Calculated properties

formula; theory; remark; Ni-H distance (new bond in the first product) [Å]; Ni-H Mayer bond order (new bond in the first product); Hirshfeld charge on the Ni in the first product [e]
ligand redistribution NiHCl(g) + AlH3(g) → NiH2(g) + AlH2Cl(g); ωB97X-D3(BJ); a ground state's spin is unsure; 1.54; 0.93; 0.29